First-principles data

HSE06@PBE predicts that the (010) surface plane of Al2GaP2As in Imm2 (5.9 Å slab) has a calculated band gap of 0.86 eV.